| compound | system | theory | remark | result |
|---|---|---|---|---|
| β-Si3N4(0001) surface with 6.0 NH2 and 6.0 NH groups per nm² | surface N atom (bonded to 2 H and Si, and to Nb of the adsorbate; donating an H bond to N; 0.1 Å above the adsorbate-free surface's top heavy atom) beside intact adsorbed NbCl5, adsorption density 0.67 nm⁻² | r2SCAN on r2SCAN+rVV10 geometries | - | Bader charge on N in the ground state -1.62 e; final-state partial charge on N from Bader analysis, including the charge of the core hole -1.47 e |
| amorphous HfO2 with a surface OH density of 6.7 nm⁻² | N atom (in C8H25HfN4; bonded to 2 C and Hf, and to Hf of the surface) of reacted Hf(NMe2)4 (turned into C8H25HfN4 (with H from the slab, on Hf and O)), adsorption density 0.84 nm⁻² | r2SCAN on r2SCAN+rVV10 geometries | one small patch, and a learned potential made the glass; other products may be lower | Bader charge on N in the ground state -1.29 e; final-state partial charge on N from Bader analysis, including the charge of the core hole -1.20 e; number of electrons gained by the adsorbate on core-hole formation from Bader analysis, which overestimates the charge transfer 0.17 |